Q: What does OFR2 give for Nb4CrFeB4 (P4/m)?
A: The ΔH$_{f}$ is -0.67 eV atom⁻¹.

Q: What does PET-MAD-S 1.6 (machine-learned potential) give for Cd6ZnHg3Se2Te8 (Pm)?
A: The ΔH$_{f}$ is -0.50 eV atom⁻¹.

Q: What does r2SCAN+D3(BJ)-ATM give for Ti$_{3}$GaC (Cmcm, no. 63)?
A: The ΔH$_{f}$ is -0.80 eV atom⁻¹.

Task: estimate the DFT-r2SCAN result for CdAl$_{4}$As$_{2}$P$_{2}$S (Pm, no. 6).
Answer: ΔH$_{f}$ -0.71 eV atom⁻¹